When one hydrogen atom at an oxygen vacancy site in amorphous InGaZnO4 with a low density of 4.75 g/cm³ (charge state q = 0, hydrogen forming 1.75 and 1.76 Å bonds to Zn and a bond of 2.33 Å to In, with its nearest O at 2.69 Å) is calculated with r2SCAN (remark: a learned potential made the glass), the Bader atomic charge of H is -0.47 e. We ran r2SCAN+rVV10 on the reaction OH* + HexSH → C6H13S* + H2O (HexSH = hexanethiol) on SiOCH, modeled as methylated amorphous SiO2 with 2.8 Si-CH3 and 1.4 OH per nm² (1.45 nm² supercell) (remark: one patch of a glass that a learned potential made; the slab may have a lower form) and found that its Bader partial charge on the reacting Si atom in the transition-state structure is 3.27 e, its Bader partial charge on the reacting O atom in the transition-state structure is -1.33 e, its Bader partial charge on the reacting S atom in the transition-state structure is -0.62 e and its Bader partial charge on the reacting H atom in the transition-state structure is 0.54 e. We ran transition-state theory on r2SCAN+rVV10 (no better than guessing on published processes) on the initial uptake of trichloro(cyclopentadienyl)hafnium after the inhibitor bis(dimethylamino)dimethylsilane (100 Pa; a layer with a one-molecule gap in each cell wherever it stays) on bare W(110) vs. amorphous Si3N4, NH2 and NH densities 4.3 and 4.3 nm⁻² (10 Pa precursor partial pressure) (remark: this method missed its lab check on sticking probabilities; first steps on ideal surfaces, not a film's selectivity; one patch of a glass that a learned potential made; the slab has a lower form; this approach missed its lab check on selectivity; uptake on W(110) may be too high) and found that its log10 of the relative uptake rate on W(110) versus Si3N4 at 150 °C is 0.8, its log10 of the relative uptake rate on W(110) versus Si3N4 at 250 °C is 1.7 and its log10 of the relative uptake rate on W(110) versus Si3N4 at 350 °C is 2.5. When wurtzite AlN with compensating vacancies on 2.08% of the cation sites and compensating vacancies on 2.08% of the N sites (stress-free, Al47N47 cell, uniform polarization reversal through the layered hexagonal structure) is calculated with r2SCAN (remark: the same calculation in r2SCAN+rVV10 missed its lab check; real films switch at far lower fields), the intrinsic coercive field from the maximum slope of the switching path, forward is 28.8 MV/cm and the intrinsic coercive field from the maximum slope of the switching path, backward is 28.8 MV/cm. We ran LC-ωPBE on an In dangling bond (backed by two As and one O) near the interface of HfO2 on In-terminated InAs(001) (0.3 Å into the InAs from interface 1, the upper cation-terminated (001) face of InAs against HfO2, total charge 0, reaction: In• + HF → In-F + H) (remark: one path at one site in one model; the released atom ends up bonded, not free; not checked against measurements) and found that its ETS − EFS is 0.99 eV. We ran transition-state theory with Eckart tunneling on ωB97M-V//ωB97X-D3(BJ) on the gas-phase silylation Ru(EtCp)(dmpd) + SiH4 → Ru(SiH3)(dmpd) + EtCpH (EtCpH: 1-ethylcyclopentadiene, dmpd: 2,4-dimethylpentadienyl) (remark: not checked against measurements; in ωB97M-V at 300 °C it's limited by the products' separation, so only an upper bound; part of the path wasn't followed, so the barrier may be higher) and found that its common logarithm of the limiting high-pressure reaction probability per collision at 100 °C is -34.4, its common logarithm of the limiting high-pressure reaction probability per collision at 200 °C is -26.4, its common logarithm of the limiting high-pressure reaction probability per collision at 300 °C is -21.2 and its common logarithm of the limiting high-pressure reaction probability per collision at 400 °C is -17.6. When a substitutional S impurity at the C site (S_C) in B4C [Cm] (substitutional site 2a, coordination number 6 with B ligands, mean bond length at the site 1.74 Å) is calculated with HSE06 (remark: the host's gap may be too narrow), the transition level ε(2+/0) measured from the VBM is 1.79 eV and the transition level ε(2+/0) measured down from the CBM is 2.01 eV. When Al-for-Si substitution at the CSL interface of B20 CoSi(001) and TiN(111) (Ti-terminated) (one impurity atom per 1.15 nm², near-coincidence match of 6:15 surface cells, in-plane rotation 0°, misfit accommodated by straining TiN 1.5% and -2.4%) is calculated with r2SCAN (remark: not checked against measurements; an idealized interface, with no sites tried inside the TiN; the host has moments that may be an artifact; the interface was relaxed in a higher electronic state; the conductor would break within itself first), the E_seg^surf for solute left on TiN after separation (reference: substitutional site in bulk CoSi, negative if bound) is 2.27 eV.